First-principles data

compound, space group, system, method, remark, μ(Sc) at the nearest site to the fault plane [μB], m_Sc away from the fault (bulk-like site) [μB]
Ti, No. 194, scandium on the titanium sublattice at the γus configuration for (101̄0) slip by 1/3[1̄21̄0], r²SCAN, this method probably overstates the magnetism, 0.08, 0.00